CaDy3CrMn3B16 (space group Pm) was studied in DFT (r2SCAN) (remark: 4f moments left out), where its net moment equals 0.00 μB per atom.
Within DFT (r2SCAN), La3In2Ga3O12 (space group Ia-3d) is found to have a shear modulus of 65 GPa and a Young's modulus of 171 GPa.
Within G0W0 with spin-orbit coupling, ordered ZnSe0.875S0.125 (space group F-43m) is found to have a computed band gap of 2.54 eV.
Within DFT (r2SCAN), Sr2Si5N8 (space group Cc) is found to have a bulk modulus of 174 GPa.
The (100) facet of MgBe4Se5 (space group Cmc21) was studied in r²SCAN+rVV10, where its surface energy equals 0.58 J/m².
Within DFT (r2SCAN), Pd5SnGe2 (space group I4/mcm) is found to have a net moment of 0.00 μB per atom.
double perovskite Cs2CuSbCl6 (temperature: 300, bands: hse06, carriers: electrons, doping: 19) was studied in perturbation theory (r²SCAN+U), where its electronic permittivity, as AMSET was given it equals 4.7.
CaPr2YZn2 (space group P4/mmm) was studied in DFT (r2SCAN) (remark: 4f moments left out), where its largest atomic moment equals 0.24 μB, its magnetisation equals 0.00 T, its size of the spin polarisation at Fermi level equals 0.00 % and its lead of parallel spins over the best other order equals -8 meV per magnetic atom.
GaTeI (space group P3m1) was studied in HSE06+D3, where its computed band gap equals 1.83 eV.
Within DFT (r2SCAN), the (11-22) facet of Hf5Si3B (space group P63/mcm) is found to have a surface energy of 2.14 J/m².
Within DFT (r2SCAN), Y4ZrRuRhN (space group I4mm) is found to have a shear modulus of 46 GPa and a Young's modulus of 120 GPa.
wurtzite-derived Zn3MoN4 was studied in DFT (r2SCAN), where its energy of formation equals -0.36 eV per atom.
CuHg2GaSe4 (space group I-42m) was studied in hybrid DFT (HSE06), where its volume equals 25.6 Å³ per atom.
Within Boltzmann equation in r²SCAN, ordered Mg0.5Zn0.5O (space group P3m1) (temperature: 300) is found to have a mean lattice thermal conductivity at 300 K by the Boltzmann equation in r2SCAN of 45.91 W/(m K), a lattice thermal conductivity in r2SCAN at 300 K in the worst direction of 35.5 W/(m K), a ratio of the best direction's lattice thermal conductivity to the worst's at 300 K by the Boltzmann equation in r2SCAN of 1.44, a mean width of the phonons, as a share of their frequency, at 300 K by the Boltzmann equation in r2SCAN of 0.85 % and a share of the lattice thermal conductivity that is tunnelling between modes at 300 K by the Boltzmann equation in r2SCAN of 0.25 %.
Within r²SCAN+rVV10, YAg3Pd3O8 (space group R-3m) is found to have a shear modulus of 28 GPa and a Young's modulus of 78 GPa.
Within DFT (r2SCAN), Ta9W (space group Cmmm) is found to have a volume of 17.8 Å³ per atom.